Simulation summary

## α-aluminum(III) oxide, Ga replacing Al, charge -1, spin 1/2, about C3 symmetry, nucleus: O with 3 Al at 1.80 to 1.91 Å and 1 Ga at 2.00 Å, 2.0 Å from the atom with the most spin, mean of 3 alike
DD-PBE0 on HSE06 geometries results
remark: this charge is never the stable one
isotropic ¹⁷O hyperfine coupling a: -171 MHz
axial ¹⁷O hyperfine coupling b (A∥ = a + 2b): -16.7 MHz
quadrupole coupling eQVzz/h of ¹⁷O: 1.98 MHz
net spin on the atom (in its Voronoi cell): 0.110 electrons

## quartz (silicon(IV) oxide) [P3_221, trigonal], Al replacing Si adjacent to a missing O atom, charge 0, spin 1/2, about C1 symmetry, nucleus: O with 1 Si at 1.59 Å and 1 Al at 1.67 Å, 3.9 Å from the atom with the most spin
DD-PBE0 on HSE06 geometries results
remark: this charge is never the stable one
isotropic ¹⁷O hyperfine coupling a: -12.9 MHz
axial ¹⁷O hyperfine coupling b (A∥ = a + 2b): -3.18 MHz
quadrupole coupling eQVzz/h of ¹⁷O: -4.16 MHz
net spin on the atom (in its Voronoi cell): 0.022 electrons

## monoclinic zirconium(IV) oxide [P2_1/c, monoclinic], Ge replacing Zr, charge -1, spin 1/2, about C1 symmetry, nucleus: O with 3 Zr at 2.08 to 2.19 Å, 2.57 Å from the atom with the most spin
DD-PBE0 on HSE06 geometries results
remark: this charge is never the stable one
isotropic ¹⁷O hyperfine coupling a: -31.7 MHz
axial ¹⁷O hyperfine coupling b (A∥ = a + 2b): -4.88 MHz
quadrupole coupling eQVzz/h of ¹⁷O: -1.12 MHz
net spin on the atom (in its Voronoi cell): 0.042 electrons

## monoclinic hafnium(IV) oxide [P2_1/c, monoclinic], F replacing O adjacent to the F interstitial, charge +1, spin 1/2, on the O site with 3 Hf at a mean 2.08 Å, about C1 symmetry, nucleus: O with 1 F at 2.13 Å, 3 Hf at 2.16 to 2.22 Å and 1 O at 2.22 Å, with the most spin
r2SCAN on HSE06 geometries results
remark: a lower, rearranged state exists; in a test radical the isotropic part was over 25% off the all-electron value
isotropic ¹⁷O hyperfine coupling a: -104 MHz
axial ¹⁷O hyperfine coupling b (A∥ = a + 2b): -108 MHz

## MgO [Fm-3m], interstitial O, charge -1, spin 1/2, about D3d symmetry, nucleus: O with 3 Mg at 1.85 Å and 1 O at 1.88 Å, part of the defect and with the most spin, mean of 2 alike
DD-PBE0 on HSE06 geometries results
remark: this charge is never the stable one
isotropic ¹⁷O hyperfine coupling a: -143 MHz
axial ¹⁷O hyperfine coupling b (A∥ = a + 2b): -80.2 MHz
quadrupole coupling eQVzz/h of ¹⁷O: -7.20 MHz
net spin on the atom (in its Voronoi cell): 0.474 electrons

## hafnium zirconate [Pc, monoclinic], Si replacing Hf, polar orthorhombic phase, Hf and Zr in alternate (001) planes, charge +1, spin 1/2, about C1 symmetry, nucleus: O with 2 Hf at 2.08 to 2.16 Å, 1 Zr at 2.21 Å and 1 O at 2.31 Å, 2.31 Å from the atom with the most spin
DD-PBE0 on HSE06 geometries results
isotropic ¹⁷O hyperfine coupling a: -46.1 MHz
axial ¹⁷O hyperfine coupling b (A∥ = a + 2b): -44.9 MHz
quadrupole coupling eQVzz/h of ¹⁷O: -3.12 MHz
net spin on the atom (in its Voronoi cell): 0.271 electrons

## tetragonal SrTiO3 [I4/mcm], vacancy of O next to a vacancy of Sr, charge +1, spin 1/2, on the O site with 4 Sr and 2 Ti at a mean 2.49 Å, about C1 symmetry, nucleus: O with 2 Ti at 1.93 to 2.30 Å and 3 Sr at 2.58 to 2.94 Å, with the most spin, mean of 2 alike
HSE06 results
remark: this charge is never the stable one; some of the distortion may be the host's own
isotropic ¹⁷O hyperfine coupling a: -47.8 MHz
axial ¹⁷O hyperfine coupling b (A∥ = a + 2b): -76.2 MHz
quadrupole coupling eQVzz/h of ¹⁷O: -7.67 MHz
field-gradient asymmetry η: 0.26
net spin on the atom (in its Voronoi cell): 0.484 electrons
net s spin on the atom (in its PAW sphere): 0.009 electrons

## InGaZnO4 [P2/m], Hf on In's site next to interstitial O, Ga and Zn ordered in rows, charge +2, spin 1/2, on the In site with 6 O at a mean 2.19 Å, about Cs symmetry, nucleus: O with 1 O at 1.32 Å and 2 In at 2.26 to 2.27 Å, part of the defect, 1.32 Å from the atom with the most spin
HSE06 results
isotropic ¹⁷O hyperfine coupling a: -31.9 MHz
axial ¹⁷O hyperfine coupling b (A∥ = a + 2b): -70.2 MHz
quadrupole coupling eQVzz/h of ¹⁷O: 15.4 MHz
field-gradient asymmetry η: 0.85
net spin on the atom (in its Voronoi cell): 0.385 electrons
net s spin on the atom (in its PAW sphere): 0.006 electrons